rev-vdW-DF2 run on Cu2SnGeO6 (space group Pmm2) finished: E_form = -1.19 eV/atom
r²SCAN run on SrIn4Ga3 (space group P4/mmm), In_Ga^0 (8-fold site), 32-atom host supercell finished: average DOS within approximately ±0.4 eV of the Fermi level = 0.311 states/eV per atom
PET-OMat-S (machine-learned potential) run on SrAuAg (space group Pnma) finished: V/N = 25.7 A^3/atom
GGA-PBEsol run on V2OF4 (space group C2/c) finished: K_0 = 82 GPa